First-principles data

O vacancy near the interface in Hf0.5Zr0.5O2/SiO2/Si(001), bottom Si(001)/a-SiO2 interface #4, 2.6 Å into the a-SiO2, site bonded to 2 Si by HISS (remark: one site in one model; one charge is only metastable; includes a wider rearrangement of the stack; not converged with the cell's size; the same calculation in HSE06 missed its lab check) → Fermi energy relative to the Si VBM at which charge states +1 and 0 are equally stable -0.94 eV
a Si vacancy with added 2 H near the interface of HfO2 on Si(001), 3.1 Å into the Si from interface 1, the upper (001) face of Si against HfO2 by TASK (remark: one site in one model; a metastable level in HSE06; the passivant doesn't stay bonded at the defect; includes a wider rearrangement of the stack; its rebonding leaves an atom further out short of a bond; its depth differs with its charge; the same calculation in HSE06 missed its lab check) → Fermi energy relative to the Si VBM at which charge states +4 and +3 are equally stable 0.26 eV